## Tl2SnCl6 [Fm-3m]
r2SCAN results
net magnetization: 0.00 μ_B/atom